DFT results

crystal, symmetry, system, observed, theory, remark, result
LaGdV2O6, No. 123, -, -, PBE+U, not the ground state; doubtful, density of states within about 0.2 eV of the Fermi level 0.660 states/eV per atom; spin polarisation near the Fermi level 56.15 %
RuCoSi4, No. 166, pressurized to 16 GPa, -, LAK, -, density of states within about 0.4 eV of the Fermi level 0.336 states/eV per atom
LiCuNiF4, No. 74, -, -, PBE+U, -, largest spin moment on one atom 1.840 μB
kieserite-type MgH2SeO5, -, under uniaxial strain of -3% in the [010] direction, -, HSE06@PBE, -, calculated smallest direct gap 5.454 eV
Cs4ZrSnI12, No. 166, biaxially strained by +2.25% in the (11-20) plane, -, DFT-PBE, -, mean electron mass 0.50 electron masses
Hf3SSe5, No. 156, pressurized to 1 GPa, -, PBE+D3(BJ), -, lowest optical phonon at the zone centre (negative if imaginary) 23.32 cm⁻¹
InSb, -, biaxially strained by +2% in the (001) plane, "unstrained InSb (ZnS type, F-43m): band gap = 0.17 eV (298 K)", DFT-PBE, -, calculated band gap 0.00 eV
Bi5Sb3Te12, No. 6, -, -, GFN1-xTB (tight binding), doubtful: it relaxed to a cell whose proportions differ from the given one's by over 8%, lowest optical phonon at the zone centre (negative if imaginary) 19.98 cm⁻¹